Simulation summary

Calculations on an O atom (bonded to 2 In and 1 Ga; 3.81 Å from the defect) (the lower in coupling of 2 such) at an O vacancy holding two H (charge 0; as two H on metals; the missing O was bonded to 3 In; nearest metals In at 2.1 Å, In at 2.1 Å, In at 2.1 Å, Ga at 3.2 Å and Zn at 3.7 Å) in amorphous In-Ga-Zn oxide (In:Ga:Zn = 1:2:1) with LAK on r2SCAN geometries (remark: such values missed their lab check; a learned potential made the glass) yield a NQCC C_Q for ¹⁷O of 3.85 MHz.